First-principles data

rocksalt magnesium monoxide, Bi substitutional on Mg by DD-RSH-CAM -> distance from the Bi atom to its nearest neighbour, O (charge -3) 2.21 Å, displacement of the Bi atom from the lattice site (charge -3) 0.81 Å
C-type scandium sesquioxide, Bi substitutional on Sc, site 8a, first coordination shell 6 × O, average site–O distance 2.12 Å by r²SCAN -> distance from the Bi atom to its nearest neighbour, O (charge +2) 2.09 Å, displacement of the Bi atom from the lattice site (charge +2) 0.01 Å
normal spinel magnesium aluminium oxide, Bi substitutional on Mg by DD-RSH-CAM -> distance from the Bi atom to its nearest neighbour, O (charge 0) 2.12 Å, displacement of the Bi atom from the lattice site (charge 0) 0.32 Å, distance from the Bi atom to its nearest neighbour, O (charge -1) 2.15 Å, displacement of the Bi atom from the lattice site (charge -1) 0.46 Å